Calculated properties

We ran r2SCAN + a Boltzmann size-effect model on tetragonal YNi₂Si₂ in I4/mmm ((001) top surface, current in that plane and perpendicular to [100], single crystal with fully diffuse surfaces) (remark: not checked against measurements; its bulk resistivity comes from a calculation that missed its lab check) and found that its film resistivity ρ at t = 5 nm, T = 295 K is 32.7 micro-ohm cm, its film resistivity ρ at t = 10 nm, T = 295 K is 27.3 micro-ohm cm and its film resistivity ρ at t = 20 nm, T = 295 K is 24.2 micro-ohm cm.

We ran RPBE + a Boltzmann size-effect model on hexagonal LiPd in P6̄m2 (averaged over orientations, single crystal with fully diffuse surfaces) (remark: not checked against measurements; its bulk resistivity comes from a calculation that missed its lab check) and found that its film resistivity ρ at t = 5 nm, T = 295 K is 20.7 micro-ohm cm, its film resistivity ρ at t = 10 nm, T = 295 K is 13.3 micro-ohm cm, its film resistivity ρ at t = 20 nm, T = 295 K is 9.18 micro-ohm cm and its film resistivity ρ at t = 50 nm, T = 295 K is 6.43 micro-ohm cm.

When orthorhombic W₂CoB₂ in Immm ((011) top surface, current along [100], single crystal with fully diffuse surfaces) is calculated with r2SCAN + a Boltzmann size-effect model (remark: not checked against measurements; its bulk resistivity comes from a calculation that missed its lab check), the film resistivity ρ at t = 5 nm, T = 295 K is 29.2 micro-ohm cm, the film resistivity ρ at t = 10 nm, T = 295 K is 23.5 micro-ohm cm and the film resistivity ρ at t = 20 nm, T = 295 K is 20.7 micro-ohm cm.

We ran r2SCAN + a Boltzmann size-effect model on cubic Li₂AgAl in F4̄3m ((001) top surface, current along [110], single crystal with fully diffuse surfaces) (remark: not checked against measurements; its bulk resistivity comes from a calculation that missed its lab check) and found that its film resistivity ρ at t = 5 nm, T = 295 K is 15.1 micro-ohm cm, its film resistivity ρ at t = 10 nm, T = 295 K is 11.1 micro-ohm cm and its film resistivity ρ at t = 20 nm, T = 295 K is 8.84 micro-ohm cm.

We ran PBEsol + a Boltzmann size-effect model on orthorhombic NbRh in Pmma ((110) top surface, current in that plane and perpendicular to [001], single crystal with fully diffuse surfaces) (remark: not checked against measurements; its bulk resistivity comes from a calculation that missed its lab check; the lattice has imaginary phonons at 295 K in one or more functionals) and found that its film resistivity ρ at t = 5 nm, T = 295 K is 58.1 micro-ohm cm, its film resistivity ρ at t = 10 nm, T = 295 K is 53.0 micro-ohm cm and its film resistivity ρ at t = 20 nm, T = 295 K is 50.6 micro-ohm cm.

We ran r2SCAN + a Boltzmann size-effect model on orthorhombic ZrAu₃ in Pmmn ((101) top surface, current along [010], single crystal with fully diffuse surfaces, with the a axis shorter than b) (remark: not checked against measurements; its bulk resistivity comes from a calculation that missed its lab check) and found that its film resistivity ρ at t = 5 nm, T = 295 K is 29.1 micro-ohm cm, its film resistivity ρ at t = 10 nm, T = 295 K is 24.4 micro-ohm cm and its film resistivity ρ at t = 20 nm, T = 295 K is 22.1 micro-ohm cm.

When D022 VNi₃ ((101) top surface, current along [010], single crystal with fully diffuse surfaces) is calculated with r2SCAN + a Boltzmann size-effect model (remark: not checked against measurements; its bulk resistivity comes from a calculation that missed its lab check), the film resistivity ρ at t = 5 nm, T = 295 K is 23.0 micro-ohm cm, the film resistivity ρ at t = 10 nm, T = 295 K is 18.7 micro-ohm cm and the film resistivity ρ at t = 20 nm, T = 295 K is 16.3 micro-ohm cm.

When delta-Ni₅Ga₃ ((100) top surface, current along [001], single crystal with fully diffuse surfaces, with the a axis shorter than b) is calculated with r2SCAN + a Boltzmann size-effect model (remark: not checked against measurements; its bulk resistivity comes from a calculation that missed its lab check), the film resistivity ρ at t = 5 nm, T = 295 K is 25.8 micro-ohm cm, the film resistivity ρ at t = 10 nm, T = 295 K is 19.7 micro-ohm cm and the film resistivity ρ at t = 20 nm, T = 295 K is 16.2 micro-ohm cm.

We ran r2SCAN + a Boltzmann size-effect model on beta-MgPd3 in Pm-3m ((110) top surface, current in that plane and perpendicular to [001], single crystal with fully diffuse surfaces) (remark: not checked against measurements; its bulk resistivity comes from a calculation that missed its lab check) and found that its film resistivity ρ at t = 5 nm, T = 295 K is 21.0 micro-ohm cm, its film resistivity ρ at t = 10 nm, T = 295 K is 14.8 micro-ohm cm and its film resistivity ρ at t = 20 nm, T = 295 K is 11.4 micro-ohm cm.

When orthorhombic RuSb in Pnma ((010) top surface, current in that plane and perpendicular to [100], single crystal with fully diffuse surfaces) is calculated with r2SCAN + a Boltzmann size-effect model (remark: not checked against measurements; its bulk resistivity comes from a calculation that missed its lab check), the film resistivity ρ at t = 5 nm, T = 295 K is 85.4 micro-ohm cm, the film resistivity ρ at t = 10 nm, T = 295 K is 78.6 micro-ohm cm and the film resistivity ρ at t = 20 nm, T = 295 K is 75.0 micro-ohm cm.

We ran RPBE + a Boltzmann size-effect model on cubic Au₂TiAl in Fm3̄m ((111) top surface, current in that plane and perpendicular to [10-1], single crystal with fully diffuse surfaces) (remark: not checked against measurements; its bulk resistivity comes from a calculation that missed its lab check; the lattice has imaginary phonons at 295 K in one or more functionals) and found that its film resistivity ρ at t = 5 nm, T = 295 K is 65.7 micro-ohm cm, its film resistivity ρ at t = 10 nm, T = 295 K is 58.0 micro-ohm cm and its film resistivity ρ at t = 20 nm, T = 295 K is 54.6 micro-ohm cm.

We ran r2SCAN + a Boltzmann size-effect model on L21 ScNi₂In ((111) top surface, current along [10-1], single crystal with fully diffuse surfaces) (remark: not checked against measurements; its bulk resistivity comes from a calculation that missed its lab check) and found that its film resistivity ρ at t = 5 nm, T = 295 K is 27.3 micro-ohm cm, its film resistivity ρ at t = 10 nm, T = 295 K is 20.6 micro-ohm cm and its film resistivity ρ at t = 20 nm, T = 295 K is 17.4 micro-ohm cm.

We ran r2SCAN + a Boltzmann size-effect model on tetragonal CaPd₂P₂ in I4/mmm ((001) top surface, current along [100], single crystal with fully diffuse surfaces) (remark: not checked against measurements; its bulk resistivity comes from a calculation that missed its lab check) and found that its film resistivity ρ at t = 5 nm, T = 295 K is 51.7 micro-ohm cm, its film resistivity ρ at t = 10 nm, T = 295 K is 42.5 micro-ohm cm and its film resistivity ρ at t = 20 nm, T = 295 K is 36.8 micro-ohm cm.

When bcc Ta (averaged over orientations, single crystal with fully diffuse surfaces) is calculated with RPBE + a Boltzmann size-effect model, the film resistivity ρ at t = 5 nm, T = 295 K is 18.2 micro-ohm cm, the film resistivity ρ at t = 10 nm, T = 295 K is 16.0 micro-ohm cm, the film resistivity ρ at t = 20 nm, T = 295 K is 14.9 micro-ohm cm and the film resistivity ρ at t = 50 nm, T = 295 K is 14.3 micro-ohm cm.

When CrB-type CaSi ((110) top surface, current in that plane and perpendicular to [001], single crystal with fully diffuse surfaces) is calculated with r2SCAN + a Boltzmann size-effect model (remark: not checked against measurements; its bulk resistivity comes from a calculation that missed its lab check), the film resistivity ρ at t = 5 nm, T = 295 K is 116 micro-ohm cm, the film resistivity ρ at t = 10 nm, T = 295 K is 87.9 micro-ohm cm and the film resistivity ρ at t = 20 nm, T = 295 K is 73.5 micro-ohm cm.

We ran r2SCAN + a Boltzmann size-effect model on β-WB in Cmcm ((111) top surface, current along [10-1], single crystal with fully diffuse surfaces) (remark: not checked against measurements; its bulk resistivity comes from a calculation that missed its lab check) and found that its film resistivity ρ at t = 5 nm, T = 295 K is 20.0 micro-ohm cm, its film resistivity ρ at t = 10 nm, T = 295 K is 16.8 micro-ohm cm and its film resistivity ρ at t = 20 nm, T = 295 K is 15.2 micro-ohm cm.